{"compound": "a-InGaZnO4 model prepared by cooling at 3 K/ps", "system": "nearest metal to an H on metal at interstitial H (charge -1)", "method": "HSE06 on r2SCAN geometries", "remark": "such values missed their lab check, which had only other elements; a learned potential made the glass; most sites include a lasting rearrangement of the glass; most sites probably have a lower form", "average absolute ¹¹⁵In quadrupole coupling constant C_Q over 7 sites occupied by In [MHz]": 293, "min. absolute ¹¹⁵In QCC (C_Q, 7 In sites) [MHz]": 107, "largest absolute ¹¹⁵In quadrupole coupling constant C_Q among 7 sites where the atom is In [MHz]": 491, "1σ width of the distribution of indium-115 quadrupolar coupling (C_Q) magnitudes over 7 In sites [MHz]": 137}
{"compound": "Zr adatom on Al-terminated D023 Al3Zr(110)", "system": "ideal surface with the energetically preferred termination", "method": "RPBE", "remark": "the same calculation in r2SCAN missed its lab check on pure metals' adatoms; its lowest form is Zr on Al's site plus Al adatom; a lower path may exist", "migration barrier perpendicular to [-110] [eV]": 1.39, "activation energy for diffusion perpendicular to [-110] (formation + migration), stoichiometric crystal at 300 °C [eV]": 2.76, "diffusion barrier across [-110] measured from the lowest-energy metastable state on the pathway [eV]": 1.24}
{"compound": "reaction AlCpCl* → AlCl* + (Cp)* on Al/Rh-terminated RhAl(110)", "method": "rev-vdW-DF2", "remark": "this method puts whole depositions too far uphill", "reaction energy with each species adsorbed separately [eV]": 0.06}
{"compound": "4H-SiC", "space_group": "P63mc", "system": "Co_Si, at a hexagonal (h) Si lattice site, total spin moment 0 μB in the +1 charge state and 1 μB in the 0 charge state", "method": "DD-r2SCAN", "remark": "a lower electronic state was found; such values missed their lab check", "PL FWHM (0 K, electron capture, initial charge +1) [eV]": 0.42}
{"compound": "perovskite SrHfO3 with 1 Ga for Hf and 1 interstitial H in 8 formula units", "system": "lowest arrangement found, stress-free, space group P1", "method": "r2SCAN+rVV10", "remark": "not checked against measurements", "Hf effective coordination number": 6, "largest Hf displacement magnitude u_max from ideal positions [angstrom]": 0.10, "mean Ga–X distance (X = bonded atom) [angstrom]": 2.004, "length of the shortest bond to any gallium atom [angstrom]": 1.902, "Ga effective coordination number": 5.6, "largest Ga displacement magnitude u_max from ideal positions [angstrom]": 0.18}
{"compound": "gas-phase dissociative ionization e⁻ + HfCpMe3 → HfMe3⁺ + Cp + 2 e⁻", "method": "ωB97M-V//ωB97X-D3(BJ)", "remark": "not checked against measurements", "0 K thermochemical threshold energy [eV]": 10.98}
{"compound": "amorphous Al2O3 with 7.2 OH per nm²", "system": "Mo(CO)6 adsorbed on a full inhibitor layer of butanoic acid (bound by nPrCOOH + OH* → C4H7O2* + H2O; 4.5 per nm²), 1.11 nm² cell", "method": "optB88-vdW//r2SCAN+rVV10", "remark": "not checked against measurements; one patch of a glass that a learned potential made; the slab has a lower form", "energy of molecular adsorption, with negative values meaning bound [eV]": -0.64}
{"compound": "Mg substituting for Ti in amorphous Ti42Si8N50", "system": "mean value over the sites sampled", "method": "RPBE on r2SCAN geometries", "remark": "not checked against measurements; a learned potential made the glass; some hops don't start from their lowest state; some hops differ from the host atom's; only 2 sites gave a value; sites were chosen for an easy hop of the host's atom", "defect-pair binding energy with a neighbouring V_Ti (positive: attractive, negative: repulsive) [eV]": 0.02}
{"compound": "elementary step HCHO* → CH2* + O* at the Al/Sc-terminated (111) surface of Al3Sc", "method": "optB88-vdW//rev-vdW-DF2", "remark": "the same calculation in rev-vdW-DF2 missed its lab check", "forward activation barrier from the adsorbed reactant [eV]": 0.62, "transition-state level on the energy profile, with the gas-phase reactant as zero [eV]": -1.62}
{"compound": "wurtzite GaN", "space_group": "P63mc", "system": "Li on Ga's site next to interstitial F, in its lowest form at each charge", "method": "HSE06 hybrid DFT", "remark": "not checked against measurements", "relaxation volume (charge state -1, electron reservoir at the VBM) [Å³]": 9.1, "relaxation volume of the defect with charge -1, electron chemical potential at the CBM [Å³]": 3.0, "sensitivity of the defect formation energy to biaxial tensile strain in the (001) plane, charge state -1, electron chemical potential at the VBM [meV/%]": -51, "strain derivative of the defect formation energy for uniaxial stress along [100] (tensile strain positive), charge state -1, EF at the VBM, minimum over defect orientations [meV/%]": -22, "formation energy change per unit tensile strain under [100] uniaxial stress, highest value over orientations, q = -1, EF at the valence band maximum [meV/%]": -8}
{"compound": "a 2-atom Ru cluster on Si(100)-(2×1), with one Cl on each dimer atom", "system": "lowest form found, including any reaction with the surface", "method": "rev-vdW-DF2", "remark": "the same calculation in r2SCAN+rVV10 missed its lab check; an atom lies within the surface; may include a change of the surface itself; includes the cost of raising sunken adatoms to the surface; it reacts with the surface, and a lower structure may well be missing", "energy gain per atom on clustering of isolated adatoms (positive if clustering is favorable) [eV]": 0.68}
{"compound": "NH3-promoted aqueous-phase hydrolysis of the Si-O linkage in the SiF3-OSi(OH)3 cluster representing SiO2", "system": "explicit solvation by 3 further H2O, 1 mol dm⁻³ etchant, by an associative mechanism", "method": "r2SCAN-D4/SMD//B3LYP-D4", "remark": "this method missed its lab check", "Gibbs free energy change for forming the third intermediate (adduct) from the isolated reactants at 25 °C [kJ mol⁻¹]": -28.7, "G(TS4) − G(separated reactants) at 25 °C (TS4 involving 3 H transfers) [kJ mol⁻¹]": -2.8, "free energy ΔG of the fourth reaction intermediate referenced to infinitely separated reactants (adduct, 25 °C) [kJ mol⁻¹]": -5.0, "ΔG of TS5 (Si–O cleavage) vs. separated reactants at 25 °C [kJ mol⁻¹]": 4.0, "ΔG(separated reactants → product complex) at 25 °C [kJ mol⁻¹]": -48.6}
{"compound": "Ta2PdSe6", "space_group": "C2/m", "system": "r2SCAN structure, axes b < c < a", "method": "LAK + Boltzmann transport with a constant relaxation time", "remark": "the same calculation in r2SCAN missed its lab check on Hall coefficients for a constant mean free path; without dispersion, so weakly bound layers or chains may lie too far apart; the mean Hall coefficient's sign depends on the scattering that is assumed; so anisotropic that a polycrystal's value can lie far from the mean; numerically unsure, as it hardly conducts in one direction", "direction-averaged initial slope dρ_H/dB of the ordinary Hall resistivity at 295 K (negative if electron-like) [×10⁻¹⁰ m³/C]": 0.733}
{"compound": "AuIn2", "space_group": "Fm-3m", "method": "RPBE", "remark": "not checked against measurements", "squared Drude plasma energy [eV²]": 47.8}
{"compound": "reaction of aqueous HF plus H3O⁺ that breaks the Hf–N bond in a Hf(OH)3-NHHf(OH)3 cluster representing the oxidized surface of hafnium nitride", "system": "1 M pre-complexed etchant, +3 explicit H2O, new metal-ligand bond forms first", "method": "LC-ωPBE-D3(BJ)/SMD//B3LYP-D4", "remark": "this method missed its lab check; the change with temperature is unreliable; rough, as its top isn't a saddle; the metal has fewer neighbors than in many solids, so may react far more easily than its film; the metal may hold too few waters; ωB97M-V's barriers on metals are below measured ones; forms with a further bridge, which can be much lower, were left out", "log10 k (Eyring, per bond, k in s⁻¹, 80 °C, 1 M preassociated etchant)": 2.6}
{"compound": "HfF4(100) with one added HfF4 unit", "system": "reaction Hf* + F* + HCl(g) → HfCl* + HF(g) at the added Hf atom (originally bonded to 6 F), 1.52 nm² cell", "method": "rev-vdW-DF2//r2SCAN+rVV10", "remark": "not checked against measurements", "reaction energy for uptake of the ligand [eV]": 0.27}
{"compound": "2L α-In2Se3 (tetrahedral sides outward, AbBcA/BaCcB → AbBcA/CbAaC sliding)", "system": "in-plane lattice strained +2% along both axes, site letters run upward, cations lowercase and anions uppercase", "method": "DFT-LDA", "remark": "the same calculation in r2SCAN+rVV10 missed its lab check", "domain wall width w_shear (FK model) [nm]": 2.91}
{"compound": "reaction Ru(cymene)(tmm)* → Ru(cyclo[C(CH(CH3)2)CHCHC(CH2)CHCH])(tmm)* + H* on Ru(0001)", "system": "cymene: p-cymene, tmm: trimethylenemethane", "method": "RPBE//rev-vdW-DF2", "remark": "this method puts whole depositions too far uphill", "reaction energy with each species adsorbed separately [eV]": -2.26}
{"compound": "monoclinic HfO2", "space_group": "P21/c", "system": "interstitial W, charge +1, spin 1/2, about C1 symmetry, nucleus: O with 4 Hf at 2.13 to 2.35 Å, 2.85 Å from the atom with the most spin", "method": "r2SCAN on HSE06 geometries", "electric quadrupole interaction constant eQV_zz/h of O-17 [MHz]": 0.61, "integrated spin magnetization in the atom's Voronoi volume [electrons]": 0.058}
{"compound": "adsorbed CF3C(O)2CC(CF3)O on Rh(211)", "method": "r2SCAN+rVV10//rev-vdW-DF2", "remark": "the same calculation in rev-vdW-DF2 missed its lab check; the slab's lower magnetic state isn't used", "formation energy relative to H2O(g), CH4(g), HF(g) and H2(g) [eV]": 9.84}
{"compound": "hydrogenated amorphous silicon carbide (a-SiC:H, 42 at.% H, Si40C44H60 cell)", "system": "one CH4 molecule, bottleneck aperture in one simulation box, ringed by 10 Si and 10 C atoms, centered 1.29 Å from the closest atom of the empty glass, 1.69 Å H-to-H closest contact", "method": "rev-vdW-DF2 on r2SCAN+rVV10 geometries", "remark": "not checked against measurements; the glass is a bond-switching model", "ETS − E_gas for permeation (TS: highest point of the easiest path through the glass, gas: free-gas reference state) [eV]": 2.71, "Ea for diffusion (highest transition state on the easiest route through the glass vs. the most stable site) [eV]": 2.53}
{"compound": "SiO2/Si(111)", "system": "Si dangling bond (backed by three Si, a centre of the Pb family) near the interface, Si side of interface 2, d = 0.8 Å", "method": "r2SCAN meta-GGA", "remark": "one site in one model; shallow levels aren't counted", "thermodynamically stable charge state with the Fermi level at the Si valence band maximum [e]": 0.00, "thermodynamically stable charge state for EF at the Si CBM [e]": -1}
{"compound": "rutile polymorph of TiO2", "system": "(100) film strained 50% of the way to the lattice of IrO2, space group Pnn2, the ideal rutile cell's axes", "method": "DFT (PBEsol)", "remark": "the same calculation in PBEsol on the r2SCAN+rVV10 structure missed its lab check; functionals give different space groups", "electronic dielectric constant along a": 7.35, "high-frequency relative permittivity ε∞ in the b direction": 7.29, "ε^∞_cc": 7.96}
{"compound": "(2×1)-reconstructed Si0.5Ge0.5(100) surface with every dimer atom capped by a single Cl, after adsorbing 3.3 × 10¹⁴ O atoms/cm²", "system": "removal of one surface atom as SiCl(g), lateral cell area of 1.23 nm²", "method": "RPBE//r2SCAN+rVV10", "remark": "not checked against measurements; a rebuilt layer, which a real surface needn't reach; an upper bound; one random arrangement of the alloy", "lowest removal energy found among the sites, with any ligands supplied by the surface [eV]": 4.40}